Simulation summary

With r²SCAN, we obtain for HfC (No. 225) (under [100] uniaxial tensile stress) (remark: past the first instability in r2SCAN) a separation of the hafnium–carbon neighbours most extended by the load at 25% applied tensile strain of 2.900 angstrom.